- B on Si's site with added H near the interface of pseudomorphic Si0.75Ge0.25 on Si(001), 3.4 angstroms inside the silicon from interface 1: HSE06 (remark: one site in one model; not checked against measurements) binding energy (positive if bound) relative to interstitial H 6.8 Å into the Si (Fermi level at the VBM of Si0.75Ge0.25) 0.88 eV, binding energy (positive if bound) relative to interstitial H 6.8 Å into the Si (Fermi level at mid-gap of Si0.75Ge0.25) 0.88 eV, binding energy (positive if bound) relative to interstitial H 6.8 Å into the Si (Fermi level at the CBM of Si0.75Ge0.25) 0.08 eV